First-principles data

Tl3Pu2TiTe6 (space group C2/m, monoclinic) was studied in r2SCAN+rVV10, where its formation energy equals -0.90 eV per atom.